Calculated properties

Task: estimate the DFT (r2SCAN) result for Pd1 Sc1 [Pnma].
Answer: volumetric mass density 6.80 g/cm3, formation energy with respect to competing phases 22 meV/atom, crystal binding energy relative to isolated atoms 4.95 eV atom⁻¹ and Fermi-level density of states 0.57 per eV per atom

Q: What does r²SCAN+U give for Mg1 O2 V1 [R-3m]?
A: The volumetric mass density is 4.61 g/cm3 and the formation energy with respect to competing phases is -2 meV/atom.

Task: estimate the DFT-PBE result for MoSi2N4 [P63/mmc].
Answer: volumetric mass density 4.33 g/cm3 and crystal binding energy relative to isolated atoms 6.14 eV atom⁻¹

Task: estimate the DFT-PBE result for YBiSe3 [P2/m].
Answer: volumetric mass density 5.58 g/cm3, formation energy with respect to competing phases 37 meV/atom and crystal binding energy relative to isolated atoms 4.03 eV atom⁻¹